solute Mn atom at the [1$\bar{1}$0] symmetric tilt CSL boundary Σ27(115) in fcc Cu, 1.00 nm² per solute atom by r2SCAN meta-GGA (remark: not checked against measurements) → solute energy at the most stable free-surface site on either side of the fracture, relative to substitutional solution in bulk Cu (negative = segregates) -0.26 eV